First-principles data

## solid form of Ga(C4H11N)H3 containing the C4H11N moiety (SMILES CC(C)(C)N), orthorhombic molecular crystal, Pnma (No. 62), Z = 4
rev-vdW-DF2 results
mean Ga-N bond length: 2.094 Å
shortest intermolecular H-H contact: 2.20 Å
shortest intermolecular C-H contact: 3.01 Å
shortest intermolecular N-H contact: 3.09 Å
shortest intermolecular Ga-N contact: 4.18 Å